{"formula": "trigonal ordered W0.5Mo0.5C", "sg": "P-3m1", "xc": "GGA-PBE", "enthalpy of formation [eV/atom]": -0.02}
{"formula": "monoclinic FeTaSe4", "sg": "Cm", "xc": "PBE+D3(BJ)", "average spacing between adjacent layers [Å]": 6.253}
{"formula": "PtSiS", "sg": "P213", "case": "(001) surface, 11.7 Å film", "xc": "r²SCAN", "remark": "doubtful: it includes the strain energy of another functional's geometry", "surface energy per unit area [J/m^2]": 1.23}
{"formula": "monoclinic SnGeCSi9", "sg": "Cm", "xc": "GGA-PBEsol", "lattice constant a [Å]": 16.63, "b lattice parameter [Å]": 3.763, "lattice parameter c [Å]": 7.628, "conventional-cell β [°]": 103.5}